Simulation summary

crystal & symmetry & method & result \\
\hline
GaPtSi & P4/nmm & optB86b-vdW & D(E) averaged from about 0.2 eV below to about 0.2 eV above EF 0.331 states/eV per atom \\
sodium gallate & R-3m & DFT-LDA & static εr 10.3 \\